First-principles data

WC gives cubic CaTiO3 [Pm-3m] an average electron effective mass of 0.54 m₀.